We ran r2SCAN meta-GGA on orthorhombic Nb6AsSe2 [#58] and found that its V/N is 17.3 Å³ per atom.
We ran r2SCAN meta-GGA on Nb4CuC2 [P63/mmc] and found that its D_calc is 7.76 g cm⁻³, its signed distance to the hull of all other phases (positive above) is 127 meV/atom, its cohesive energy is 6.79 eV per atom and its density of states at the Fermi level is 0.60 per eV per atom.
When cubic potassium metaantimonate [#227] is calculated with r2SCAN meta-GGA, the D_calc is 4.81 g cm⁻³ and the cohesive energy is 4.15 eV per atom.
We ran r²SCAN+rVV10 on a neutral tellurium vacancy (VTe) in orthorhombic LiSr4BiTe3 (lithium strontium bismuth telluride) [#62] and found that its vacancy-induced change in total magnetic moment is 0.00 μB.
We ran r²SCAN+rVV10 on Mg5Sn2Se3I8 [P-3m1] and found that its D_calc is 4.78 g cm⁻³, its signed distance to the hull of all other phases (positive above) is 27 meV/atom and its cohesive energy is 3.04 eV per atom.
When a (10-11) slab of rhombohedral Ti4CoBe3 intermetallic [#166] is calculated with r2SCAN meta-GGA, the E_surf is 2.59 J m⁻².
When tetragonal NaLiMgSiTe4 [#82] is calculated with HSE06 hybrid DFT, the computed E_g^dir is 2.74 eV and the computed SOC-corrected band gap is 2.22 eV.
When rhombohedral Ba2Cd(PO4)2 [#166] is calculated with r2SCAN meta-GGA, the D_calc is 5.41 g cm⁻³ and the cohesive energy is 5.38 eV per atom.
We ran r²SCAN+rVV10 on a (21-30) slab of hexagonal K2Au intermetallic [#194] (remark: perhaps lowered by a distortion) and found that its E_surf is 0.09 J m⁻².
When rhombohedral Gd2Th2UO10 (gadolinium thorium uranium oxide) [#166] is calculated with r2SCAN meta-GGA, the D_calc is 9.45 g cm⁻³, the signed distance to the hull of all other phases (positive above) is 12 meV/atom and the cohesive energy is 7.45 eV per atom.
When orthorhombic K2PtSb2 (potassium platinum antimonide) [#63] is calculated with r²SCAN+rVV10, the formation enthalpy is -0.55 eV per atom.
When hexagonal CsHf3Sn2Bi3 intermetallic [#191] is calculated with HSE06 hybrid DFT, the computed bandgap energy is 0.00 eV.